{"formula": "Ta₂NbIr", "sg": "P4₂/mmc", "xc": "SevenNet-l3i5 (machine-learned potential)", "bulk modulus [GPa]": 233}
{"formula": "ruthenium oxide", "sg": "P4₂/mnm", "case": "+1.5% axial strain in the [100] direction", "xc": "AM05", "density of states within about 0.2 eV of the Fermi energy [states/eV per atom]": 0.589, "ΔE vs. the undeformed cell [meV/atom]": 0.576, "stress along the uniaxial loading direction (positive for tension) [GPa]": 1.283}